Formula & System & Method & Remark & NQCC C_Q for ¹⁷O [MHz] \\
\hline
underdense amorphous InGaZnO$_4$ of density 5.24 g/cm³ & O atom (bonded to 1 In and 3 Zn; 3.56 Å from the defect) at an O vacancy (charge +2; the missing O was bonded to 1 In, 1 Ga and 1 Zn; nearest metals In at 2.3 Å, Zn at 2.4 Å, Ga at 2.8 Å, In at 3.1 Å and Ga at 3.4 Å) & HSE06 on r2SCAN geometries & such values missed their lab check; a learned potential made the glass & 3.59 \\